With r2SCAN+rVV10, we obtain for Tl₂MgPdF₆ (space group No. 139) a calculated VBM–CBM gap of 1.54 eV. Calculations on half-Heusler TiNiSi with GGA-PBE yield a calculated VBM–CBM gap of 0.76 eV. Calculations on CsRhO2 (space group P63/mmc) with HSE06 yield a calculated VBM–CBM gap of 2.81 eV. Calculations on CsBaTa₂S₆ (space group No. 5) with HSE06 yield a calculated VBM–CBM gap of 0.34 eV. With GGA-PBEsol, we obtain for Ba₄Mn₂Nb₂O₁₁ (space group No. 139) a calculated VBM–CBM gap of 0.39 eV. With HSE06, we obtain for ilmenite NaBiO3 (space group R-3) a calculated VBM–CBM gap of 2.68 eV. Experimentally, NaBiO3 (R-3) has a band gap of 2.6 eV. Calculations on SbTeCl (space group No. 156) with HSE06 yield a calculated VBM–CBM gap of 1.55 eV. With r²SCAN, we obtain for RhBC₃N₃ (space group No. 12) (non-spin-polarized) a calculated VBM–CBM gap of 0.00 eV. Calculations on RbSnBSe₃ (space group No. 8) with HSE06 yield a calculated VBM–CBM gap of 2.75 eV. Calculations on Ag₂MgSnS₄ (space group No. 111) with HSE06 yield a calculated VBM–CBM gap of 1.60 eV. With r²SCAN, we obtain for NbCrB₄ (space group No. 65) a calculated VBM–CBM gap of 0.00 eV. Calculations on FrLaS₂ (space group No. 194) with r2SCAN+rVV10 yield a calculated VBM–CBM gap of 2.99 eV.